DFT-PBEsol run on cubic carbon (space group Fd3̄m, no. 227), substitutional cadmium atom, q = +1, 3 unpaired spins (remark: its small supercell probably lowers the symmetry; from a small supercell, whose images affect the defect strongly) finished: on-site force constant of Cd (softest direction) = 35.9 eV/Å², on-site force constant of Cd (intermediate direction) = 36.4 eV/Å², on-site force constant of Cd (stiffest direction) = 36.4 eV/Å²